## GaH3 (space group Immm)
r²SCAN+D3(BJ) results
density of states N(E) averaged over approximately EF ± 0.2 eV: 0.120 states/eV per atom

## MgZnO2 (space group P-6m2), +0.8% uniaxial strain along [1-100]
HSE06 results
calculated VBM–CBM gap: 2.94 eV
experimental value: Mg0.5Zn0.5O (alloy): band gap = 4.5 eV (film)

## NaAlAsH (space group P63mc), at 9 GPa
rSCAN results
atomic volume: 15.6 Å^3/atom

## intermetallic Mg2LiAg (space group Fm-3m, no. 225)
BLYP results
atomic volume: 19.0 Å^3/atom